{"formula": "an adlayer of C6H6 on Si/Ti-terminated C54-TiSi2(131) (axes a < b < c)", "case": "1.84 nm² cell", "xc": "optB88-vdW//rev-vdW-DF2", "remark": "not checked against measurements; at best metastable in rev-vdW-DF2; a forced packing, past saturation", "average chemisorption or physisorption energy per adsorbate at 3.3 per nm², negative if bound [eV]": -0.60}
{"formula": "Si-N cleavage reaction in the SiN_x wet etch by aqueous H3PO4 (model cluster SiF3-NH2)", "case": "plus 3 explicit H2O, etchant conc. 1 M, proceeding associatively", "xc": "LC-ωPBE-D3(BJ)/SMD//B3LYP-D4", "remark": "this method missed its lab check; no saddle was found, so a constrained structure stands in for it", "Gibbs free energy change at 25 °C from the separated reactants to transition state 1 (Si-O bond-forming step) [kJ mol⁻¹]": 31.4}
{"formula": "bixbyite Y2O3", "case": "interstitial hydrogen atom, charge +1, atom: O with 1 H at 0.99 Å, 4 Y at 2.36 to 2.68 Å and 1 O at 2.74 Å, 1.0 Å from the defect", "xc": "HSE06 ΔSCF on r2SCAN geometries", "remark": "such values missed their lab check; r2SCAN's shift here is within 25% of that measured for like bonds", "O 1s core-level shift relative to the perfect crystal [eV]": 2.85}
{"formula": "the gas-phase dissociation Ru(CO)3(CNMe) → Ru(CO)2(CNMe) + CO", "case": "CNMe: methyl isocyanide", "xc": "B2GP-PLYP-D3(BJ)//ωB97X-D3(BJ)", "remark": "not checked against measurements", "bond dissociation energy at 0 K [eV]": 1.87}